First-principles data

Crystal  Symmetry  System  Method  Remark  Surface energy [J m⁻²]
HfZr3NbN5(010) slab  #44  slab thickness = 9.0 Å  SevenNet-l3i5 (machine-learned potential)  -  1.2
MgHg3Te4(11-20) slab  #160  slab thickness = 4.6 Å  DFT-PBEsol  -  0.2
BaBe2N2(101) slab  #140  slab thickness = 7.0 Å  DFT-HSE06  -  1.0
Pt5Ni(10-10) slab  #189  slab thickness = 4.1 Å  DFT-HSE06  doubtful: it includes the strain energy of another functional's geometry  1.9
Zr3TiN4(100) slab  #139  slab thickness = 11.2 Å  DFT-r2SCAN  -  1.5
Y2Rh2Zn  C2/c  (010) surface, 8.0 Å film  MACE-MPA-0 (machine-learned potential)  -  1.2
V2Pt3(110) slab  #139  slab thickness = 3.8 Å  MEAM (force field)  -  2.6
PbHfO3(010) slab  #11  slab thickness = 10.3 Å  DFT-HSE06  -  0.7